DFT results

SnGeSiO6 in P2 by r2SCAN+rVV10 -> electron band mass 0.49 m₀
Sn2SiGeO8 in Cmmm by GGA-PBEsol -> electron band mass 0.23 m₀
Hf$_{2}$O$_{8}$SiTi in I$\bar{4}$m2, No. 119 by GGA-PBEsol -> electron band mass 1.68 m₀
rock-salt CaS, +1.5% (001) biaxial strain, out-of-plane dimension fixed by GGA-PBE (remark: doubtful) -> electron band mass 0.45 m₀
Li$_{2}$NbO$_{6}$Ta in P4/mmm, No. 123 by r²SCAN (remark: doubtful) -> electron band mass 0.42 m₀
F$_{4}$NaSb in R$\bar{3}$m, No. 166 by WC (remark: doubtful) -> electron band mass 1.38 m₀
ordered In$_{0.5}$Ga$_{0.5}$S, isolated sheet by GGA-PBEsol -> electron band mass 0.21 m₀
ClHLi$_{2}$O in Pnma, No. 62 by PBE+D3(BJ) -> electron band mass 0.57 m₀
In2GaAlS6 in P-6m2, under 1 GPa by GGA-PBEsol -> electron band mass 0.10 m₀
tetragonal BaO$_{3}$Ti, -2.4% (110) biaxial strain by GGA-PBEsol -> electron band mass 0.59 m₀ [lab value: unstrained BaO3Ti (P4mm): electron mass 6.5 m_e]
Gd2O2Se in P-3m1 by GGA-PBE -> electron band mass 1.62 m₀
PbFCl-type BaFI, uniaxial strain ∥ [100]: +1.6%, transverse dimensions constant by mBJ -> electron band mass 0.54 m₀
BiS$_{2}$ in C2/m, No. 12, uniaxial strain ∥ [100]: -1.6% by GGA-PBEsol -> electron band mass 0.34 m₀
GeHfO$_{7}$Y$_{2}$ in Cm, No. 8 by r²SCAN -> electron band mass 0.48 m₀
B$_{3}$GaN$_{3}$P in Pmm2, No. 25 by GFN1-xTB (tight binding) -> electron band mass 0.73 m₀
C$_{6}$PbSi$_{5}$ in P31m, No. 157 by GGA-PBEsol (remark: doubtful) -> electron band mass 0.35 m₀